Computed values

At the PBE0-D3(BJ)//ωB97X-D3(BJ) level, the gas-phase dissociative ionization e⁻ + Ga(EtCp)Me2 → Ga(EtCp)Me + CH3⁺ + 2 e⁻ (remark: not checked against measurements) shows a thermochemical threshold energy at 0 K of 13.05 eV.

According to B2GP-PLYP-D3(BJ)//ωB97X-D3(BJ), the gas-phase dissociative ionization e⁻ + Ru(allyl)Br(CO)2 → Ru(allyl)(CO)2⁺ + Br + 2 e⁻ (remark: not checked against measurements) has a thermochemical threshold energy at 0 K of 9.95 eV.

According to ωB97M-V//ωB97X-D3(BJ), the gas-phase dissociative electron attachment e⁻ + Rh(NMe2)2 → Rh(NMe2)⁻ + NMe2 (remark: not checked against measurements; spin-contaminated) has a thermochemical threshold energy at 0 K of 1.89 eV.

According to CCSD(T)//ωB97X-D3(BJ), the gas-phase dissociative electron attachment e⁻ + NHCl2 → NHCl + Cl⁻ (remark: not checked against measurements) has a thermochemical threshold energy at 0 K of -1.56 eV.

At the r²SCAN-D4//ωB97X-D3(BJ) level, the gas-phase dissociative electron attachment e⁻ + AlCl(OH)2 → AlCl(OH)⁻ + OH (remark: not checked against measurements) shows a thermochemical threshold energy at 0 K of 3.53 eV.

According to r²SCAN-D4//ωB97X-D3(BJ), gas-phase dissociative attachment (e + N$_{2}$H$_{2}$ → H + N$_{2}$H⁻, anion made up of weakly associated fragments) (parent molecule: diazene) (remark: not checked against measurements) has a thermochemical threshold energy at 0 K of 1.67 eV.

At the B2GP-PLYP-D3(BJ)//ωB97X-D3(BJ) level, the gas-phase dissociative electron attachment e⁻ + Nb(NtBu)(NEt2)2 → Nb(NEt2)2 + NtBu⁻ (remark: not checked against measurements) shows a thermochemical threshold energy at 0 K of 5.49 eV.

According to r²SCAN-D4//ωB97X-D3(BJ), the gas-phase dissociative ionization e⁻ + AlHMeCl → AlMeCl + H⁺ + 2 e⁻ (remark: not checked against measurements) has a thermochemical threshold energy at 0 K of 17.00 eV.